## Y2Ga2Se (R-3m)
DFT (PBEsol) results
K0: 80 GPa

## InGaTe₅ (#82)
DFT-LDA results
K0: 25 GPa

## TiV3C2P2 (P3m1)
DFT (PBEsol) results
K0: 233 GPa

## Sc6In2CN (Fm-3m)
PET-OMAD-S (machine-learned potential) results
K0: 103 GPa

## Ca₃Ga₂O₆ (#139)
DFT (PBEsol) results
K0: 135 GPa

## LaRhSiN (#129)
PET-OMat-S (machine-learned potential) results
K0: 142 GPa

## NaInRuH₆ (#149)
HSE06 hybrid DFT results
K0: 44 GPa

## Ti₄InGeN₂ (#187)
PET-OMat-S (machine-learned potential) results
K0: 144 GPa